Q: What does r2SCAN give for rhombohedral Re2Pd3 (R-3m, No. 166)?
A: The volume is 15 Å³ per atom.

Q: What does r²SCAN+rVV10 give for rhombohedral Ca4HfP2Se3 (R-3m, No. 166)?
A: The net moment is 0.0 μB per atom.

Task: estimate the r²SCAN+rVV10 result for the (110) facet of cubic Ag3Sn2Si3P6 (I-43m, No. 217) (remark: may be polar).
Answer: surface energy 1.0 J/m²

Q: What does a fit to the RPA's screening (on r²SCAN's bands) give for tetragonal Mg5Tl2In12Si5As4P20 (I-42m, No. 121)?
A: The inverse range of the screening is 1.17 Å⁻¹.

Task: estimate the r2SCAN result for orthorhombic Zr3CTe (Cmcm, No. 63).
Answer: net moment 0.0 μB per atom

Q: What does r2SCAN give for monoclinic Ni12Zn9Sn2Ge (Cm, No. 8)?
A: The energy of formation is -0.2 eV per atom.

Q: What does HSE06 give for monoclinic Ti2WO7 (P21/m, No. 11)?
A: The calculated band gap is 3.0 eV.

Q: What does r²SCAN+D4 give for rhombohedral LuScC (R3m, No. 160)?
A: The mean surface energy of the equilibrium shape is 1.26 J/m², the flatness of the equilibrium shape is 1.28, the elongation of the equilibrium shape is 1 and the formation energy of a 5 nm particle is -0.320 eV per atom.

Task: estimate the r²SCAN+rVV10 result for hexagonal KBeAs (P63/mmc, No. 194) (elements: metals).
Answer: energy of the cheapest swap of two unlike atoms 3.88 eV

Q: What does r²SCAN+rVV10 give for the (211) surface of Th5Ag2Sb (I4/mcm)?
A: The surface energy is 1.4 J/m².

Task: estimate the r²SCAN+rVV10 result for tetragonal CsNi10Sn2Te4 (P4/mmm, No. 123).
Answer: calculated band gap 0.0 eV

Task: estimate the r2SCAN result for Y2Fe9Al8 (R-3m).
Answer: net moment 0.9 μB per atom

Task: estimate the r²SCAN+rVV10 result for the (10-13) facet of hexagonal HoErHfB6 (P6mm, No. 183).
Answer: surface energy 2.6 J/m²

Q: What does HSE06 give for monoclinic Ni6V2O9 (C2/m, No. 12)?
A: The net moment is 0.0 μB per atom.

Q: What does r2SCAN give for orthorhombic Ba2Sr2Ca2H7Cl4F (Pmm2, No. 25)?
A: The bulk modulus is 42 GPa.

Task: estimate the r²SCAN+rVV10 result for elpasolite Cs2NaBiBr6.
Answer: energy of formation -1.6 eV per atom

Task: estimate the r2SCAN result for rhombohedral Zr3Os2Hg2 (R3, No. 146).
Answer: energy of formation -0.3 eV per atom

Task: estimate the HSE06 result for MgNiCuSn (F-43m).
Answer: calculated band gap 0.0 eV

Q: What does r²SCAN+U give for rhombohedral Cr5O12 (R-3, No. 148)?
A: The net moment is 0.0 μB per atom.

Task: estimate the r2SCAN result for monoclinic Sr2Y2(CN2)5 (C2/m, No. 12).
Answer: density 3.33 g/cm³, energy above competing phases 17 meV/atom and cohesive energy 6.08 eV/atom

Task: estimate the HSE06 result for orthorhombic HgCdTa2O7 (Imma, No. 74).
Answer: calculated least direct gap 3.48 eV, density 9.21 g/cm³ and energy above competing phases -5 meV/atom

Task: estimate the r2SCAN result for rhombohedral NaLi2Hf6B14 (R-3m, No. 166).
Answer: net moment 0.0 μB per atom

Q: What does r2SCAN give for orthorhombic ThP2O7 (Pca21, No. 29)?
A: The energy of formation is -3.0 eV per atom.

Task: estimate the r²SCAN+rVV10 result for cubic Sc3AsSe3 (Pm-3m, No. 221).
Answer: volume 22 Å³ per atom

Q: What does r2SCAN give for the (010) surface of La2MgTiO6 (P21/c)?
A: The adsorption energy of whole CH4 in r2SCAN is -0.21 eV.

Q: What does r2SCAN give for antifluorite Mg2Ge (Fm-3m, No. 225)?
A: The calculated least direct gap is 1.67 eV.
In the lab, Mg2Ge (Fm-3m) shows a smallest direct gap of 1.64 eV.

Task: estimate the r²SCANh result for tetragonal Cd2GeTe4 (I-4, No. 82).
Answer: net moment 0.0 μB per atom

Q: What does r2SCAN give for the (101) facet of orthorhombic Nb3Co2NiSi3 (Pnma, No. 62)?
A: The work function is 4.0 eV.

Task: estimate the HSE06 result for hexagonal BaAl2Ir2O7 (P63/m, No. 176).
Answer: calculated band gap 3.2 eV

Q: What does r²SCAN+rVV10 give for the (101) surface of In2SnBi (P4mm) (remark: perhaps lowered by a distortion)?
A: The surface energy is 0.5 J/m².

Q: What does r2SCAN give for the (01-12) facet of rhombohedral BeB31ON31 (R3m, No. 160)?
A: The surface energy is 2.8 J/m².

Task: estimate the r2SCAN result for Sc2Co3Ga (P63/mmc).
Answer: calculated band gap 0.0 eV